Task: estimate the DD-PBE0 on HSE06 geometries result for Al on Si's site next to interstitial O in β-Si3N4 (P63/m) (charge +1, spin 1, about C1 symmetry, nucleus: N with 2 Si at 1.77 to 1.78 Å and 1 Al at 1.88 Å, with the most spin).
Answer: ¹⁴N Fermi contact hyperfine constant 11.6 MHz, axial part b of the ¹⁴N hyperfine interaction (A∥ = a_iso + 2b) 16.5 MHz, ¹⁴N nuclear quadrupole coupling constant 3.71 MHz and Voronoi atomic spin population ρ 0.663 electrons

Task: estimate the PBEsol on HSE06 geometries result for an oxygen vacancy defect in orthorhombic Si2N2O (disilicon dinitride oxide) (Cmc2_1, no. 36) (charge -1, spin 1/2, about C1 symmetry, nucleus: N with 3 Si at 1.72 to 1.79 Å, 1.79 Å from the atom with the most spin).
Answer: ¹⁴N Fermi contact hyperfine constant 18.4 MHz, axial part b of the ¹⁴N hyperfine interaction (A∥ = a_iso + 2b) 0.64 MHz, ¹⁴N nuclear quadrupole coupling constant -2.11 MHz and Voronoi atomic spin population ρ 0.028 electrons

Q: What does PBEsol on HSE06 geometries give for Li on Ga's site in wurtzite GaN (P63mc) (charge -1, spin 1/2, about C3v symmetry, nucleus: N with 4 Ga at 1.95 to 1.96 Å, 2.98 Å from the atom with the most spin, mean of 3 alike)?
A: The ¹⁴N Fermi contact hyperfine constant is 2.85 MHz, the axial part b of the ¹⁴N hyperfine interaction (A∥ = a_iso + 2b) is 2.62 MHz, the ¹⁴N nuclear quadrupole coupling constant is 0.22 MHz and the Voronoi atomic spin population ρ is 0.049 electrons.

Q: What does DD-PBE0 on HSE06 geometries give for aluminum on the nitrogen site in wurtzite aluminium nitride (charge 0, spin 1, about C3v symmetry, nucleus: N with 4 Al at 1.87 to 1.92 Å, 3.17 Å from the atom with the most spin, mean of 6 alike)?
A: The ¹⁴N Fermi contact hyperfine constant is 8.79 MHz, the axial part b of the ¹⁴N hyperfine interaction (A∥ = a_iso + 2b) is 1.56 MHz and the Voronoi atomic spin population ρ is 0.063 electrons.

Q: What does HSE06 hybrid DFT give for N on O's site next to interstitial H in monoclinic HfO2 (P21/c) (charge +1, spin 1/2, on the O site with 3 Hf at a mean 2.08 Å, about C1 symmetry, nucleus: N with 1 H at 1.03 Å and 3 Hf at 2.17 to 2.50 Å, part of the defect and with the most spin) (remark: this charge is never the stable one)?
A: The ¹⁴N Fermi contact hyperfine constant is 24.0 MHz, the axial part b of the ¹⁴N hyperfine interaction (A∥ = a_iso + 2b) is 36.6 MHz, the Voronoi atomic spin population ρ is 0.717 electrons, the net s-electron spin within the atom's projector augmented-wave sphere is 0.018 electrons and the l = 1 component of the spin population in the atom's PAW sphere is 0.500 electrons.

Task: estimate the DD-PBE0 on HSE06 geometries result for interstitial hydrogen in h-boron nitride (at the measured lattice, charge 0, spin 1/2, about C3v symmetry, nucleus: N with 3 B at 1.44 to 1.48 Å, 2.13 Å from the atom with the most spin, mean of 3 alike) (remark: this charge is never the stable one).
Answer: ¹⁴N Fermi contact hyperfine constant 13.3 MHz, axial part b of the ¹⁴N hyperfine interaction (A∥ = a_iso + 2b) 6.33 MHz, ¹⁴N nuclear quadrupole coupling constant 0.56 MHz and Voronoi atomic spin population ρ 0.113 electrons

Task: estimate the DD-PBE0 on HSE06 geometries result for the hydrogen–nitrogen complex (H_{i}–N_{O}) in zircon-type hafnium(IV) silicate (charge -1, spin 1/2, about C1 symmetry, nucleus: N with 1 H at 1.03 Å, 1 Si at 1.70 Å and 2 Hf at 2.18 to 2.28 Å, part of the defect, 3.86 Å from the atom with the most spin) (remark: this charge is never the stable one).
Answer: ¹⁴N Fermi contact hyperfine constant -0.16 MHz, axial part b of the ¹⁴N hyperfine interaction (A∥ = a_iso + 2b) 0.08 MHz, ¹⁴N nuclear quadrupole coupling constant 2.23 MHz and Voronoi atomic spin population ρ 0.001 electrons